Calculated properties

| Compound | Symmetry | Case | Functional | Remark | Result |
|---|---|---|---|---|---|
| MgGe2O3 | C2/m, #12 | - | r2SCAN meta-GGA | - | onset of strong absorption (10 per μm) 2.960 eV; reflectance at 589 nm 16.72 %; refractive index at 589 nm 2.383; extinction coefficient at 589 nm 0.000; refractive index at 193 nm 1.687; extinction coefficient at 193 nm 1.123 |
| potassium hexafluoroplatinate(V) (KPtF6) | R-3m, #166 | (11-20) surface, 11.4 Å film | r2SCAN meta-GGA | - | surface energy 0.13 J/m2 |
| Hf5C4O | C2/m, #12 | B-for-C substitution (site 1 of 2), 1 in 12 | DFT (PBEsol) | - | substitution energy 0.99 eV |
| gold copper indium antimonide (Au7CuIn2Sb2) | Fmmm, #69 | Ag-for-Au substitution (6-fold site), 1 in 14 | HSE06 hybrid DFT | - | substitution energy 0.57 eV |
| Y6RuIn2 intermetallic | P31m, #157 | - | DFT-LDA | - | density of states within about 0.4 eV of the Fermi level 1.263 states/eV per atom |
| mercury tin sulfide (HgSnS) | P21/m, #11 | (010) surface, 9.9 Å film | PBEsol+D3(BJ) | - | computed band gap 0.19 eV |
| potassium thorium oxide (K4ThO4) | C2/m, #12 | (010) surface, 3.7 Å film | DFT (PBEsol) | - | ionization potential 2.50 eV |
| Sc3Si5 | P31m | neutral Si vacancy (3-fold site), 24-atom cell | AM05 | - | density of states within about 0.4 eV of the Fermi level 0.415 states/eV per atom |
| Ta5Nb3Mn4In4 | I4mm | - | DFT (PBEsol) | - | formation energy -0.02 eV/atom |
| Y4IrTe3 | Cmmm | neutral Y-on-Te antisite (site 1 of 2), 32-atom cell | SG4 | - | density of states within about 0.4 eV of the Fermi level 0.697 states/eV per atom |
| RhAg8 intermetallic | I4/mmm, #139 | neutral Ag vacancy (next to 11 Ag and 1 Rh), 27-atom cell | HSE06 hybrid DFT | - | density of states within about 0.4 eV of the Fermi level 0.337 states/eV per atom |
| palladium selenide (Pd3Se2) | Cmcm, #63 | S-for-Se substitution (8-fold site), 1 in 12 | TM | doubtful: it includes the strain energy of another functional's geometry | substitution energy 0.22 eV |
| AgZnCdTlS4 | I-4, #82 | - | HSE06 hybrid DFT | - | formation energy -0.52 eV/atom |
| Lu3In5 intermetallic | Cmmm, #65 | - | PET-OMAD-S (machine-learned potential) | - | volume 23.8 Å³/atom |
| Nb4WGe3 | I4/mcm | (100) surface, 10.0 Å film | r2SCAN meta-GGA | - | surface energy 2.47 J/m2 |
| VRh2Pt intermetallic | Ama2, #40 | neutral Rh vacancy (next to 4 Pt, 4 Rh and 4 V), 32-atom cell | vdW-DF3-opt2 | - | density of states within about 0.4 eV of the Fermi level 0.854 states/eV per atom |
| cubic perovskite LiEuH3 | - | Na-for-Li substitution, 1 in 7 | DFT (PBEsol) | - | density of states within about 0.4 eV of the Fermi level 1.110 states/eV per atom; spin polarisation near the Fermi level 99.47 %; net spin moment of the cell 49 μB; largest spin moment on one atom 6.766 μB |
| gallium aluminum phosphide (Ga4AlP5) | R3m, #160 | (11-20) surface, 5.8 Å film | HSEsol | - | computed band gap 1.06 eV |
| SbGaS2Te | Cc, #9 | Bi-for-Te substitution, 1 in 6 | HSE06 hybrid DFT | doubtful: it includes the strain energy of another functional's geometry | substitution energy 0.98 eV |
| Rb2PoBr6 | I4/m, #87 | neutral Br vacancy (3-fold site), 36-atom cell | r2SCAN meta-GGA | - | net spin moment of the cell 1 μB; largest spin moment on one atom 0.375 μB |
| rubidium lanthanum indium oxide (Rb2LaInO4) | P2/m, #10 | - | HSE06 hybrid DFT | - | lattice constant a 6.069 Å; lattice constant b 3.564 Å; lattice constant c 6.843 Å; density 5.754 g/cm³; mean distance to the nearest neighbour 2.448 Å; mean distance from Rb to its 6 nearest neighbours 2.921 Å |
| calcium tin telluride (Ca2SnTe3) | Immm, #71 | Bi-for-Sn substitution, 11.1% Bi | DFT (PBEsol) | - | lattice constant a 4.456 Å; lattice constant c 13.42 Å; change in volume per atom 0.254 % |
| K2BaMnV2O8 | P-3m1, #164 | neutral Ba-on-K antisite defect, 28-atom cell | DFT (PBEsol) | - | net spin moment of the cell 9 μB; largest spin moment on one atom 4.033 μB |
| NiAuIn4 intermetallic | P4/mmm, #123 | (101) surface, 14.6 Å film | r2SCAN+rVV10 | - | density of states within about 0.2 eV of the Fermi level 0.422 states/eV per atom |